Calculations on Cd3Sn3S4Se2 in C2/m with r2SCAN yield a directionally averaged hole effective mass (harmonic mean) of 0.416 m_e. With MS0, we obtain for PbCd3SSe3 in P3m1 a directionally averaged hole effective mass (harmonic mean) of 0.812 m_e. With PBEsol, we obtain for Ga4AlBP4Sb2 in Cm (constrained to the Ga4AlBAs4Sb2 lattice) a directionally averaged hole effective mass (harmonic mean) of 0.121 m_e. Calculations on CH4As2O in P-42_1m (under 3 GPa) with vdW-DF3-opt1 yield a directionally averaged hole effective mass (harmonic mean) of 1.193 m_e. With r2SCAN+D3(BJ), we obtain for α-nitrogen (N) (under 1 GPa) (remark: doubtful: the pseudopotential, basis or grid may have caused an error) a directionally averaged hole effective mass (harmonic mean) of 6.749 m_e. Calculations on LiAlSe2 in I-42d (-1.6% uniaxial strain along [100]) with SCAN yield a directionally averaged hole effective mass (harmonic mean) of 0.612 m_e. With PBEsol, we obtain for Ba5TaSb3O15 in P3m1 a directionally averaged hole effective mass (harmonic mean) of 1.451 m_e. With r2SCAN, we obtain for Zn5HgS6 in P1 a directionally averaged hole effective mass (harmonic mean) of 0.511 m_e and a median energy of optical excitations of 5.587 eV. Calculations on CuAgSc2S3Te in Cm with MS2 yield a directionally averaged hole effective mass (harmonic mean) of 0.818 m_e. Calculations on AgNaIn2Te4 in I-42m with TASK yield a directionally averaged hole effective mass (harmonic mean) of 0.453 m_e. Calculations on Rb4KNaBi2 in P-6m2 with r2SCAN (remark: doubtful: the gap is so narrow that the bands may be inverted) yield a directionally averaged hole effective mass (harmonic mean) of 1.306 m_e. With r2SCAN+rVV10, we obtain for Ge4SSe3 in Pm (+2% strain along the [010] axis, no transverse cell relaxation) a directionally averaged hole effective mass (harmonic mean) of 1.394 m_e, a strain-induced change in total energy of 2.401 meV per atom and a σ (uniaxial, tension positive) of 1.786 GPa.